First-principles data

| Crystal | Space group | System | Method | Result |
|---|---|---|---|---|
| CuHSe | Ama2, orthorhombic | - | PBEsol | 193 nm extinction coefficient 1.774 |
| Sc2Pd3Ag | P4mm | -2% biaxial strain in the (001) plane | r2SCAN+rVV10 | calculated energy gap 0.00 eV |
| AgCr<sub>4</sub>MnSe<sub>8</sub> | F-43m, cubic | - | r2SCAN | mean density of states in a window of roughly ±0.4 eV centred on E<sub>F</sub> 0.238 states/eV per atom; near-E<sub>F</sub> spin polarization 75.68 %; maximum site-projected spin moment 4.114 μB |
| Nb3Mo2Ru | Cmmm | +0.75% biaxial strain in the (001) plane | PET-OMAD-S (machine-learned potential) | strain energy 2.289 meV atom⁻¹; mean biaxial stress (tension positive) 3.028 GPa |